Simulation summary

formula & functional & interfacial work of separation [J/m^2] & W_adh (upper limit 2 × metal surface energy) [J/m^2] & wetting angle [degrees] & vertical distance across the interface [Å] \\
\hline
Mo2N(101) (anti-anatase type) covered by Os(0001) & r2SCAN+rVV10 & 4.32 & 4.32 & 79.4 & 1.92 \\